Q: What does r²SCAN give for an O atom (bonded to 2 In and 1 Ga; 3.01 Å from the defect) at an O vacancy (charge +2; the missing O was bonded to 3 In and 1 Ga; nearest metals In at 2.4 Å, In at 2.4 Å, In at 2.7 Å, Ga at 3.0 Å and Ga at 3.5 Å) in amorphous indium-gallium oxide (3:1 In:Ga) (remark: not checked against measurements; a learned potential made the glass; includes a lasting rearrangement of the glass; without the cell's charged background, about 0.2 eV higher per unit of positive charge; with the core hole its sign may differ)?
A: The initial-state ΔBE(O 1s) vs. the O mean in the defect-free film is -0.14 eV and the defect-induced initial-state shift in the O 1s binding energy of the same atom is -0.18 eV.

Q: What does r²SCAN+rVV10 give for the reaction Si-H + H2 → Si-H + H2 of one molecule with one Si-H bond in hydrogenated amorphous silicon, with 10% H (modelled as H12Si108) (at one 1.5 Å bond picked as typical, with the attacked Si bonded to H at 1.50, Si at 2.38, Si at 2.39 and Si at 2.41 Å, and the leaving H to 1 Si) (remark: a learned potential made the glass; other bonds change too; some cells of the glass have a lower form)?
A: The transition-state ΔZPE with respect to the free molecule and the bare glass is 0.05 eV.

Task: estimate the r²SCAN+rVV10 result for wurtzite AlN alloyed with Zn and Ta at 25% and 12.5% of the cation sites, respectively (fully relaxed, one Al$_{30}$Zn$_{12}$Ta$_6$N$_{48}$ SQS, lowest unconstrained polarization switching pathway found for 48 f.u.) (remark: not checked against measurements).
Answer: polarization switching barrier 71.6 meV per formula unit

Q: What does DD-r²SCAN give for the (N$_{\mathrm{O}}$ + v$_{\mathrm{O}}$) complex in tetragonal germanium(IV) oxide (most stable configuration of each charge state) (remark: its two charges lie on unlike sites or axes; not checked against measurements)?
A: The (+/−) CTL above the VBM is 3.84 eV, the pressure dependence of the (+1/-1) level above E$_V$, d(E$_T$ − E$_V$)/dP is 1 meV/GPa and the pressure dependence of the (+1/-1) level depth below E$_C$, d(E$_C$ − E$_T$)/dP is 51 meV/GPa.

Task: estimate the harmonic transition-state theory on rev-vdW-DF2 result for surface decomposition of SiFI2* to SiI2* + F* on the Si termination of TaSi2(10-12) (remark: this method missed its lab check on barriers).
Answer: log10(k$_f$/s⁻¹) at 200 °C 6.7, log10(k$_f$/s⁻¹) at 300 °C 7.8, log10(k$_f$/s⁻¹) at 400 °C 8.5 and log10 of the reverse rate constant in s⁻¹ at 300 °C, per site at unit coverages 10.0

Q: What does transition-state theory on r²SCAN+rVV10 give for the reaction Ru(EtCp)2 → Ru(EtCp)* + EtCp* (Ru(EtCp)2 = bis(ethylcyclopentadienyl)ruthenium) at a full inhibitor layer of 3-hexyne (bound by hexyne → C6H9* + ½ H2; 2.7 per nm²) on bare Cu(111) (1.48 nm² cell, gas at 10 Pa) (remark: not checked against measurements; a surface atom is drawn up, over an unknown barrier; from a constrained structure, not a true saddle; with estimated vibrations)?
A: The log10(A / s⁻¹) for the reaction from the adsorbed state at 250 °C is 13.9 and the log10 of the first-order rate constant for reaction of the adsorbed species, in s⁻¹, at 250 °C is -23.5.

Task: estimate the r²SCAN result for an In atom (neighbours O at 2.12, 2.15, 2.16, 2.17 and 2.19 Å; nearest metal Zn at 3.05 Å; 4.79 Å from the defect) at an O vacancy (charge +1; the missing O was bonded to 2 In and 1 Zn; nearest metals Zn at 2.0 Å, In at 2.0 Å, In at 2.0 Å, In at 3.6 Å and Zn at 3.6 Å) in amorphous indium-zinc oxide (2:1 In:Zn) (remark: not checked against measurements; a learned potential made the glass; the structure isn't a minimum in HSE06; it may ionize in a larger cell; this method's Ga and In couplings were 30 to 70% too small in two measured radicals; the isotropic part lacks core polarization; this form is never the stable one in HSE06).
Answer: a$_{iso}$(¹¹⁵In) 70.6 MHz, smallest-magnitude eigenvalue of the In-115 hyperfine matrix 69.9 MHz, principal ¹¹⁵In hyperfine coupling constant of intermediate magnitude 70.3 MHz and A$_{max}$(¹¹⁵In) (hyperfine principal value of largest magnitude) 71.7 MHz

Task: estimate the DLPNO-CCSD(T)/CBS//B3LYP-D4 plus ωB97M-V/SMD solvation result for the aqueous cleavage of the Si-H bond of SiH(SiH3)2-H (a cluster model of silicon) by acid hydrolysis with H3O⁺ (direct mechanism with no adduct intermediate, 3 additional explicit waters, etchant concentration 1 mol/L) (remark: this method missed its lab check; probably too high, as the hydronium must stay beside the bond).
Answer: effective activation Gibbs energy at 25 °C (maximum rise above the lowest preceding minimum, reactants included) 150.4 kJ/mol and log10 of the reaction rate per bond in 1/s from the Eyring equation at 25 °C with 1 M etchant -13.6